compound & symmetry & case & lab value & theory & remark & result \\
\hline
Ga3SiCN3 & Pmn21 & - & - & r²SCAN & - & shear modulus G 133 GPa; Young modulus 328 GPa \\
orthorhombic Ni3As2O8 & - & - & - & Boltzmann equation in the hybrid HSE06 & without scattering by spins & ratio of maximum to minimum directional lattice thermal conductivity at room temperature from the Boltzmann transport equation with HSE06 1.33; smallest principal value of the HSE06 BTE lattice thermal conductivity tensor at room temperature 10.96 W/mK; directionally averaged HSE06 κL at room temperature 12.7 W/mK \\
zircon-type LuVO4 & I41/amd & temperature: 300 & thermal conductivity 7.5 W/(m K) (single crystal, along a, undoped, approximate literature average) & Boltzmann equation in the hybrid HSE06 & - & direction-averaged lattice thermal conductivity κ_lat at room temperature from the HSE06 phonon BTE 6.44 W/mK; smallest principal value of the HSE06 BTE lattice thermal conductivity tensor at room temperature 5.97 W/mK; ratio of maximum to minimum directional lattice thermal conductivity at room temperature from the Boltzmann transport equation with HSE06 1.24; avg. phonon linewidth/frequency (300 K, BTE, HSE06) 2.27 % \\
Ce2OS2 & P21/c & - & - & Boltzmann equation in r2SCAN & - & relative coherence contribution to the lattice thermal conductivity at room temperature (BTE, r2SCAN) 7.72 %; average phonon linewidth-to-frequency ratio at room temperature from the Boltzmann transport equation with r2SCAN 2.01 % \\
ThAg2Ba2Se5 & C2/m & - & - & HSE06 & - & theoretical Eg^dir 1.96 eV \\
NiAsO3 & P-31m & temperature: 300 & - & Boltzmann equation in r2SCAN+U & - & average phonon linewidth-to-frequency ratio at room temperature from the Boltzmann transport equation with r2SCAN+U 1.40 %; coherence fraction κC/κL at room temperature (r2SCAN+U, BTE) 1.00 % \\
TlBe2Zr2(2 0 1) slab & P4/mbm & - & - & r²SCAN & - & vacuum work function 4.02 eV \\
HgCd2Se2S & Cmc21 & - & - & r2SCAN+rVV10 & - & largest principal value of the r2SCAN BTE lattice thermal conductivity tensor at room temperature 1.07 W/mK \\
Al5Ag3Ba(0 0 1) slab & Cmcm & - & - & PBEsol & - & surface energy σ 0.97 J/m² \\
ordered In0.875Al0.125P & F-43m & temperature: 300 & - & Boltzmann equation in PBEsol & - & average lattice thermal conductivity at room temperature from the Boltzmann transport equation (PBEsol) 33.43 W/mK; smallest eigenvalue of κ_lat (PBEsol, phonon BTE, T = 300 K) 33.43 W/mK; ratio of κph in the most conductive direction to that in the least conductive (300 K, Boltzmann equation, PBEsol) 1.00; mean frequency-normalised phonon broadening at room temperature from Boltzmann transport with the PBEsol functional 0.40 % \\
Mg4VO5 & I4/m & - & - & Boltzmann equation in r2SCAN+U & - & coherence fraction κC/κL at room temperature (r2SCAN+U, BTE) 1.60 %; average phonon linewidth-to-frequency ratio at room temperature from the Boltzmann transport equation with r2SCAN+U 0.66 % \\
GaCaP(0 1 0) slab & Cmcm & - & - & r²SCAN & - & surface energy σ 0.57 J/m² \\
ScZrSn & P4/nmm & - & - & r²SCAN & - & shear modulus G 35 GPa; Young modulus 93 GPa \\
C49 HfSi2 & Cmcm & - & - & the Boltzmann equation for a metal (r2SCAN, scaled by Ziman's formula, with PBEsol's spin-orbit correction) & - & phonon-limited resistivity at 77 K from the Ziman formula (r2SCAN, including any spin-orbit correction) 1.93 micro-ohm cm \\
Cd3SbBr2Cl & Pm & - & - & HSE06 & - & assured HSE06 complexity factor for holes 3.2; assured hole density-of-states effective mass (HSE06) 0.78 m0; n-type Fermi surface complexity factor Nv*K* from HSE06 1; smallest principal electron effective mass (HSE06) 0.21 m0; HSE06 electron effective mass along the heaviest direction 0.29 m0; min[E_CB2(k) − E_CB1(k)] for k near the CBM (HSE06) 0.77 eV \\
PtZnMgO4 & Imma & - & - & r²SCAN & - & cell volume per atom 11.0 Å³ per atom \\
Pt2YSi & Pnma & - & - & r²SCAN & - & current spin polarization (I_maj − I_min)/(I_maj + I_min) 0.00 %; min. plasma freq. over all directions 2.29 eV; free-carrier plasma frequency along the direction where it is highest 3.07 eV; bulk resistivity times mean free path, ρ0λ 24.8 10⁻¹⁶ Ω m²; resistivity × electron MFP, best axis 21.1 10⁻¹⁶ Ω m²; ρλ along the worst axis 36.4 10⁻¹⁶ Ω m² \\
Sc2PS & R-3m & - & - & r²SCAN & - & B0 102 GPa \\
Sr2Li2Ge3 & Cmcm & - & - & r2SCAN+rVV10 & - & calculated density 4.18 g/cm³; energy above the convex hull of competing phases 16 meV per atom; cohesive energy 3.35 eV per atom; DOS at the Fermi level 0.39 per eV per atom \\
paramelaconite (Cu4O3) & - & - & - & r2SCAN+U & - & B0 137 GPa \\
Mn5Fe2 & C2/c & (201) surface & - & r²SCAN & - & surface energy σ 1.92 J/m² \\
chalcopyrite AlCuTe2 & - & - & - & AMSET without the carriers' screening of phonons (r2SCAN's bands fitted to HSE06's, with spin-orbit coupling) & - & μe (AMSET, 600 K) 86 cm² V⁻¹ s⁻¹; peak n-type thermoelectric power factor S²σ at 600 K from AMSET 42.2 μW/(cm K²); n-type Seebeck coefficient S (10¹⁹ cm⁻³, 600 K, AMSET) -413 μV K⁻¹; maximum figure of merit zT under electron doping at 600 K using an assumed lattice thermal conductivity 1.20; AMSET electron mobility along the second-best axis at 600 K 84 cm² V⁻¹ s⁻¹; polar optical phonon scattering rate of electrons in the pure crystal at 600 K 38.5 per ps \\
AlRhCa & Pbcm & - & - & isotropic Eliashberg theory in r2SCAN & - & Tc (iso. Eliashberg, r2SCAN, incl. any SOC correction) 2.0 K \\
ordered Ga0.75Al0.25Sb(3 3 1) slab & P-43m & - & - & r2SCAN+rVV10 & may be polar & surface energy σ 0.85 J/m² \\